At the rev-vdW-DF2 level, the band of the bend of OH bonded to two Hf (mixed with the Hf-O stretch of OH bonded to two Hf; the 4th highest in wavenumber of 4 such; one mode per cell) at the reacting site after the step (O)2HfCl2* + H2O → (O)2HfCl(OH)* + HCl (earlier: HfCl4 binds at O-H and loses Cl as HCl, then the grafted group loses Cl as HCl to another O-H) on OH-covered monoclinic HfO2(-111) (2.3 terminal OH nm⁻², 2.3 bridging OH nm⁻²) (1.3 nm² cell) (remark: not checked against measurements; the product may have lower forms; less sure, as it couples to atoms that were held) shows an integrated IR absorption intensity per cell, polarised along the surface normal of 20 km/mol.
According to harmonic transition-state theory on optB88-vdW//rev-vdW-DF2, the reaction RhCl3* + Si* → RhCl2* + SiCl* on Si-terminated MnP-type RhSi(011) (axes b < a < c) precovered with 12.6 Si per nm² (1.58 nm² cell) (remark: the same calculation in rev-vdW-DF2 missed its lab check on clean surfaces' barriers; the surface itself rearranges; the layer rearranges into a higher form than its reference, and a lower one may exist; it may split as it lands; the barrier may be too high, as the path starts above the reactants' lowest state; the search may have missed a lower arrangement of the layer; may be too fast, as any rise to the separated fragments isn't counted; further bonds break past the saddle) has a base-10 logarithm of the per-site forward rate constant in s⁻¹ at 200 °C and unit coverages of -10.3, a base-10 logarithm of the per-site forward rate constant in s⁻¹ at 300 °C and unit coverages of -6.2 and a base-10 logarithm of the per-site forward rate constant in s⁻¹ at 400 °C and unit coverages of -3.4.
At the rev-vdW-DF2 level, cyclo[C(CO)CHCHCHCH]* → cyclo[CCHCHCHCH]* + CO* on the Ir(100) surface (remark: not checked against measurements) shows a ΔrE for separately adsorbed species of -0.50 eV.
According to DFT (LDA), a bilayer of HfSSe (Se-Hf-S from the bottom) on HfSe2 sliding from AbC AcB to AbC BaC stacking (sites lettered from the bottom, anions in capitals, strained to a common lattice) (remark: not checked against measurements) has a lattice parameter of 3.645 Å.